{"formula": "cubic Mg3CdTe4", "sg": "P-43m, no. 215", "case": "substitutional cobalt on the magnesium site, alloy with ordered site occupancies", "xc": "r²SCAN+rVV10", "r_min(Co–Te), charge state q = +1 [Å]": 2.58, "Co off-site displacement, q = +1 [Å]": 0.01, "r_min(Co–Te), charge state q = 0 [Å]": 2.62, "Co off-site displacement, q = 0 [Å]": 0.01, "r_min(Co–Te), charge state q = -1 [Å]": 2.60, "Co off-site displacement, q = -1 [Å]": 0.14}